Simulation summary

We ran r2SCAN+rVV10 on a bilayer of WSSe (Se-W-S from the bottom) on MoSe2 with its upper layer shifted 1/6 of the cell's long diagonal from AbA AcA stacking (sites lettered from the bottom, anions in capitals, strained to a common lattice, AbA BaB is at 1/3) (remark: not checked against measurements) and found that its ΔE relative to AbA BaB stacking is 44.98 meV per unit cell, its distance from the top atomic plane of the lower layer to the bottom atomic plane of the upper layer is 3.617 Å and its potential step ΔV (upper minus lower vacuum) is -679.8 mV.